First-principles data

formula & space group & case & functional & remark & result \\
\hline
monoclinic ZrO2 & P21/c & Al on Zr's site next to interstitial H, charge -1, spin 1/2, about C1 symmetry, nucleus: Zr with 7 O at 2.05 to 2.30 Å, 5.79 Å from the atom with the most spin & DFT-HSE06 & this charge is never the stable one & net spin on the atom (in its Voronoi cell) 0.007 electrons; net s spin on the atom (in its PAW sphere) 0.002 electrons; net d spin on the atom (in its PAW sphere) 0.006 electrons \\
wurtzite GaN & - & point defect Pt_Ga, charge +2, spin 1/2, about Cs symmetry, nucleus: Pt with 4 N at 1.96 to 1.98 Å, part of the defect and with the most spin & DD-PBE0 on HSE06 geometries & - & net spin on the atom (in its Voronoi cell) 0.402 electrons \\
HfO₂ & Pca2₁, orthorhombic & La_Hf-Mg_Hf pair, charge 0, spin 1/2, about C1 symmetry, nucleus: Hf with 7 O at 2.02 to 2.25 Å, 4.59 Å from the atom with the most spin & r2SCAN on HSE06 geometries & the electron may be partly the host's own & net spin on the atom (in its Voronoi cell) 0.002 electrons \\
alpha-quartz SiO₂ & - & Hf_Si-Cuᵢ pair, charge 0, spin 1/2, about C1 symmetry, nucleus: Hf with 4 O at 1.93 to 1.98 Å and 1 Cu at 2.61 Å, part of the defect, 2.61 Å from the atom with the most spin & DD-PBE0 on HSE06 geometries & this charge is never the stable one & net spin on the atom (in its Voronoi cell) 0.211 electrons \\
zinc-blende Si₀.₅Ge₀.₅ & - & point defect Cr_Si, an ordered alloy, charge -1, spin 3/2, about C3v symmetry, nucleus: Si with 4 Ge at 2.40 Å, 7.85 Å from the atom with the most spin, mean of 6 alike & DD-PBE0 on HSE06 geometries & may be spin-contaminated & net spin on the atom (in its Voronoi cell) -0.008 electrons \\
α-Al₂O₃ & R3̄c, rhombohedral & Ga_Al-Ga_Al pair, charge -1, spin 1/2, about C1 symmetry, nucleus: O with 2 Al at 1.79 to 1.86 Å and 2 Ga at 1.99 to 2.00 Å, 2.0 Å from the atom with the most spin & r2SCAN on HSE06 geometries & this charge is never the stable one & net spin on the atom (in its Voronoi cell) 0.107 electrons \\
4H-SiC & P63mc & Be on Si's site next to Sc on Si's site, 4H polytype, charge 0, spin 1/2, on the quasi-cubic site of Si and the quasi-cubic site of Si, about C1 symmetry, nucleus: Si with 3 C at 1.81 to 1.83 Å, 2.93 Å from the atom with the most spin & PBEsol on HSE06 geometries & - & net spin on the atom (in its Voronoi cell) 0.051 electrons \\
alpha-Ge & - & S_Ge-Oᵢ pair, at the measured lattice, charge +1, spin 1/2, about C1 symmetry, nucleus: Ge with 4 Ge at 2.44 to 2.45 Å, 3.94 Å from the atom with the most spin & PBEsol on HSE06 geometries & - & net spin on the atom (in its Voronoi cell) 0.025 electrons \\